{"formula": "Ag2InSn", "sg": "Amm2", "xc": "r2SCAN meta-GGA", "density of states within about 0.2 eV of the Fermi level [states/eV per atom]": 0.331, "mean Fermi velocity [10⁵ m/s]": 10.05, "shear modulus (Hill average) [GPa]": 15.54, "Young's modulus (Hill average) [GPa]": 43.18, "Drude plasma energy (mean over directions) [eV]": 7.106, "resistivity times mean free path, ρλ (mean over directions) [10⁻¹⁶ Ω m²]": 11.30}
{"formula": "B3 beryllium selenide", "case": "(110) biaxial strain, ε = +1.6%", "xc": "DFT-LDA", "energy relative to the unstrained cell [meV/atom]": 4.611, "mean in-plane stress, positive in tension [GPa]": 2.901}
{"formula": "CuInAu2Sb2", "sg": "R3m, No. 160", "xc": "r2SCAN meta-GGA", "volume [Å³/atom]": 23.1}
{"formula": "Ca2GeSe4", "sg": "Ama2, No. 40", "xc": "r2SCAN+SOC", "calculated band gap [eV]": 1.98}
{"formula": "Ga2ZnZr", "sg": "P4/mmm, No. 123", "case": "under 1.5 GPa pressure", "xc": "PET-MAD-S 1.6 (machine-learned potential)", "volume [Å³/atom]": 16.4}
{"formula": "V3WC4", "sg": "Pmm2, No. 25", "case": "fixed WMo3C4 cell", "xc": "DFT-LDA", "density of states within about 0.2 eV of the Fermi level [states/eV per atom]": 1.017}
{"formula": "MnGaGe", "sg": "P4/nmm", "case": "-2.4% biaxial strain in the (100) plane", "xc": "r2SCAN meta-GGA", "density of states within about 0.2 eV of the Fermi level [states/eV per atom]": 0.494, "spin polarisation near the Fermi level [%]": -17.25, "largest spin moment on one atom [μB]": 3.112, "energy relative to the unstrained cell [meV/atom]": 8.984, "mean in-plane stress, positive in tension [GPa]": -4.170, "lab value": "unstrained MnGaGe (Cu2Sb type, P4/nmm): ordered moment = 1.66 μB (for Mn, M(I) site)"}
{"formula": "TaLaBa2O6", "sg": "R-3, No. 148", "xc": "r2SCAN meta-GGA", "lowest optical phonon at the zone centre (negative if imaginary) [cm⁻¹]": 32.68, "mean electronic relative permittivity": 4.312, "long-wavelength refractive index (mean over directions)": 2.076, "birefringence (extraordinary less ordinary index)": -0.026}
{"formula": "Sn3AgSr", "sg": "I4mm, No. 107", "xc": "MACE-MPA-0 (machine-learned potential)", "remark": "without LO-TO splitting", "top optical phonon [cm-1]": 159}
{"formula": "MoTi3Ge2", "sg": "P-3m1, No. 164", "xc": "DFT (PBEsol)", "density of states within about 0.2 eV of the Fermi level [states/eV per atom]": 0.735, "shear modulus (Hill average) [GPa]": 44.10, "Young's modulus (Hill average) [GPa]": 121.6, "elastic constant C11 [GPa]": 234.3, "elastic constant C12 [GPa]": 176.4, "elastic constant C13 [GPa]": 86.51}
{"formula": "ε-Cu3Sn", "sg": "Pmmn", "case": "-2.4% biaxial strain in the (010) plane", "xc": "r2SCAN meta-GGA", "density of states within about 0.2 eV of the Fermi level [states/eV per atom]": 0.236, "energy relative to the unstrained cell [meV/atom]": 8.255, "mean in-plane stress, positive in tension [GPa]": -4.126}
{"formula": "YCa2Ba", "sg": "P4/mmm, No. 123", "xc": "rMS-RPBEl", "remark": "doubtful: it includes the strain energy of another functional's geometry", "energy of formation [eV/atom]": 0.13}